First-principles data

With GGA-PBE, we obtain for orthorhombic V5GaAl2 in Pmm2 a formation energy of -0.18 eV/atom.

With r2SCAN+rVV10, we obtain for trigonal TlY(CN2)2 in P-3m1 a formation energy of -0.52 eV/atom.

Calculations on tetragonal AcAlF6 in P42/mcm with r2SCAN+rVV10 yield a formation energy of -4.20 eV/atom.

With r2SCAN+U, we obtain for triclinic Mn2VWO6 in P1 a formation energy of -2.17 eV/atom.

With r2SCAN+U, we obtain for monoclinic CuNiF5 in C2 a formation energy of -1.91 eV/atom.

With r2SCAN meta-GGA, we obtain for monoclinic In2Te4O11 in C2/c (spin polarisation off) a formation energy of -1.28 eV/atom.

With r2SCAN+rVV10, we obtain for Cs3Mo2I9 in R3m a formation energy of -1.01 eV/atom.

Calculations on tetragonal CsGeIBr2 in P4/mmm with r2SCAN+rVV10 yield a formation energy of -1.12 eV/atom.

With GGA-PBE, we obtain for monoclinic CsAlSbCl7 in Cc a formation energy of -1.48 eV/atom.

With r2SCAN+U, we obtain for hexagonal MnP2O7 in P63/m a formation energy of -2.24 eV/atom.

With r2SCAN+rVV10, we obtain for tetragonal CeCdF6 in P42/m a formation energy of -3.44 eV/atom.

Calculations on SrEuCl2F2 in P4/nmm with r2SCAN meta-GGA yield a formation energy of -3.56 eV/atom.

With GGA-PBE, we obtain for tetragonal Ge3B4O8Te4 in I-4 a formation energy of -1.47 eV/atom.

With r2SCAN meta-GGA, we obtain for tetragonal CsFeF3 in P4/mmm a formation energy of -2.63 eV/atom.

Calculations on tetragonal Co2Be3Si in I4/mmm with r2SCAN meta-GGA yield a formation energy of -0.28 eV/atom.

With r2SCAN meta-GGA, we obtain for NaHg2F7 in P1 a formation energy of -1.61 eV/atom.

Calculations on orthorhombic Cr2F5 (chromium(II,III) fluoride) in Fmmm with GGA-PBE yield a formation energy of -2.47 eV/atom.

With r2SCAN meta-GGA, we obtain for TiO2 in C2/m a formation energy of -3.27 eV/atom. Experimentally, TiO2 (phase not stated) has a formation enthalpy of -944.7 kJ/mol (298 K).

With r2SCAN+rVV10, we obtain for antifluorite potassium polonide a formation energy of -1.06 eV/atom.

Calculations on hexagonal rubidium nickel fluoride with r2SCAN+U yield a formation energy of -2.65 eV/atom.

With r2SCAN meta-GGA, we obtain for tetragonal Ni4RhH4 in I4/m a formation energy of 0.04 eV/atom.

Calculations on monoclinic AlBSe3 in Cc with r2SCAN+rVV10 yield a formation energy of -0.53 eV/atom.

Calculations on La2Rh2Cl in P-6m2 with r2SCAN+rVV10 yield a formation energy of -1.22 eV/atom.

Calculations on orthorhombic EuAlH5 in Immm with r2SCAN meta-GGA yield a formation energy of -0.34 eV/atom.